First-principles data

According to PBE+D3(BJ), substitutional chlorine on the sulfur site (Cl_S) (site 1 of 4) in W3S4Se2 [Cm, No. 8] (5% Cl doping) has a lattice parameter a of 12.50 Å, a lattice parameter b of 3.192 Å, a c-axis lattice parameter of 9.625 Å, an average nearest-neighbor distance at the 3-coordinate dopant site of 2.480 Å and a per-atom volume change ΔV/V_0 of -0.015 %.
According to DFT (PBEsol), Zn3GaAlN4 [Cc, No. 9] has an average distance from Al to its 4 nearest neighbors of 1.907 Å.
According to MACE-MPA-0 (machine-learned potential), a (100)-oriented TiGeO4 surface [Cmmm, No. 65] (slab thickness = 9.6 Å) has a specific surface energy of 0.64 J/m².
At the DFT (PBEsol) level, the (001) surface of alpha-cristobalite GeO2 [P41212] (18.0 Å film) shows an EA of 5.98 eV.
According to DFT (PBEsol), a neutral P-on-Hg antisite in HgP4 [P21/c] (40-atom cell) has a total spin moment per cell of 1 Bohr magnetons and a largest atomic spin magnetic moment of 0.150 Bohr magnetons.
At the PBE+D3(BJ) level, a (110)-oriented ordered Mg0.5Cd0.5Se surface [I-42d, No. 122] (slab thickness = 10.6 Å) (remark: doubtful: it includes the strain energy of another functional's geometry) shows a specific surface energy of 0.60 J/m².
At the PBE+D3(BJ) level, a sheet of NbWMoS6 [Cm] (1 layer) shows a mean nearest-neighbor separation of 2.412 Å, a thickness t measured between outermost atomic centres of 3.140 Å, a lattice parameter a of 3.223 Å and a lattice parameter b of 16.74 Å.
According to DFT (PBE), a neutral carbon-site vacancy (V_C) in Ti2CN [P4/mmm, No. 123] (relative to the pure elements, supercell of 32 atoms) has a defect formation enthalpy ΔH_f of 0.72 eV.
At the DFT-LDA level, MgCd2Zn2Te5 [R3m] shows a m_e* of 0.07 mₑ.
According to DFT (PBEsol), CoPt2Ni [Pmmm, No. 47] has a lattice parameter a of 2.666 Å, a lattice parameter b of 3.620 Å, a c-axis lattice parameter of 5.336 Å, a ρ of 16.38 g/cm3, a mean nearest-neighbor separation of 2.613 Å and a min. internuclear distance of 2.612 Å.
According to optB88-vdW, substitutional indium on the titanium site (In_Ti) in TiSnSe4 [P-3m1, No. 164] (1/4 substitution) has a mean density of states in a window of roughly ±0.4 eV centred on E_F of 0.256 states/eV per atom.
According to r2SCAN meta-GGA, a neutral copper-site vacancy (V_Cu) in beta-PdCu (Cu-rich environment, 32 atoms per supercell) has a defect formation enthalpy ΔH_f of 1.44 eV.
According to DFT (PBE), VNbC2 [P-6m2, No. 187] has a net magnetic moment μ of 0.15 μB per atom.
According to PBE0, ZnHg2S2Se [P1] (remark: doubtful: it includes the strain energy of another functional's geometry) has an enthalpy of mixing ΔH_mix from the Cm end members Hg3S2Se and Zn3S2Se of 7.407 meV/atom.
According to SevenNet-0 (machine-learned potential), ordered Sn0.5Ge0.5InO3 [R3, No. 146] has a volume per atom of 13.3 A^3/atom.
According to r2SCAN meta-GGA, the (001) surface of Pt3Ag2 [C2/m] (4.5 Å film) has a specific surface energy of 1.38 J/m².
At the PET-OMAD-S (machine-learned potential) level, KAlTe2 [I4/mcm, No. 140] shows a ΔH_f of -0.76 eV/atom.
At the DFT (PBE) level, a (11-20)-oriented In2GaPAs2 surface [P3m1, No. 156] (slab thickness = 4.2 Å) shows an EA of 3.65 eV.
Measurements on CdO (Fm-3m) find a mean surface energy of 0.5 J/m² (rough surface enthalpy from heat of dissolution of powder, heat of solution calorimetry). At the DFT (PBEsol) level, a (110)-oriented cadmium oxide surface [Fm-3m, No. 225] (slab thickness = 6.7 Å) shows a specific surface energy of 1.33 J/m².
According to PBE+D3(BJ), MoNbS4 [P-6m2, No. 187] has a lattice parameter a of 3.226 Å and a c-axis lattice parameter of 11.97 Å.
At the DFT (PBE) level, a (110)-oriented β-silicon carbide surface (slab thickness 10.9 Å, H-passivated) shows an ionization potential of 5.08 eV.
At the DFT (PBE) level, a (100)-oriented Ga3PAsSb surface [Imm2, No. 44] (slab thickness = 10.1 Å) shows a specific surface energy of 0.53 J/m².
At the mBJ level, SnGeSi4O12 [C2, No. 5] shows a hole effective mass (harmonic mean over directions) of 4.275 mₑ.
According to PET-OMAD-S+D3(BJ) (machine-learned potential), Ag2AlGaTe4 [I-4] has a volume per atom of 28.9 A^3/atom.
At the r2SCAN meta-GGA level, a neutral strontium-site vacancy (V_Sr) in Sr-122 [I4/mmm, No. 139] (relative to the pure elements, supercell of 25 atoms) (remark: doubtful: it includes the strain energy of another functional's geometry) shows a defect formation enthalpy ΔH_f of 1.90 eV.
According to r2SCAN+rVV10, an atomically thin sheet of Hf4PtS8TeSe has a ΔH_f of -1.38 eV/atom.
According to DFT-LDA, Li2N2S3O3 [C2] (remark: doubtful: the gap is so narrow that the bands may be inverted) has a hole effective mass (harmonic mean over directions) of 1.551 mₑ.
According to DFT (PBE), a (11-20)-oriented LiCuPb surface [P6_3/mmc, No. 194] (slab thickness = 4.7 Å) has an E_vac − E_F of 3.87 eV.
According to optB88-vdW, a neutral S vacancy (next to 1 Mo and 2 Ti) in TiMo2ReS8 [Pmm2] (24-atom cell, from the pure elements) (remark: doubtful: it includes the strain energy of another functional's geometry) has a defect formation enthalpy ΔH_f of 2.37 eV.
According to PBEsol+D3(BJ), a (11-20)-oriented 2H-germanium surface (slab thickness 10.0 Å, H-passivated) has an ionization potential of 4.36 eV.
According to PET-OMat-S (machine-learned potential), MnFePdSi [F-43m, No. 216] has a volume per atom of 12.7 A^3/atom.
At the LAK level, LaCeB4C4 [P4/m, No. 83] (remark: doubtful: it includes the strain energy of another functional's geometry) shows a ΔH_f of -0.51 eV/atom.